Calculated properties

Crystal; Space group; Theory; Theoretical band gap [eV]
tetragonal CrPd₄CuGa₂; P4/mmm; r2SCAN; 0.00
monoclinic PtAu₃Sn₆; P2₁/c; r2SCAN; 0.00
monoclinic Ce(CN₂)Br; P2₁/m; HSE06; 4.19
rhombohedral Tl₂TiW₃O₁₂; R-3m; HSE06; 3.91
trigonal Ge₂As₂Te₅; P-3m1; HSE06; 0.48
monoclinic K₃IrCl₆; P2₁/c; HSE06; 3.57
Tl2SrSiO4; Pmn21; HSE06; 1.70
tetragonal AgMg₂GaTe₄; I-42m; GW (G0W0@r2SCAN); 2.57
Li2ZnSnF6; R3; HSE06; 4.57
LaEuIr2B2N2; P4mm; r2SCAN; 0.00
triclinic ZnSb₄(NH₃)₆S₇; P-1; HSE06; 2.51
rhombohedral LaScTe₂; R-3m; HSE06; 0.00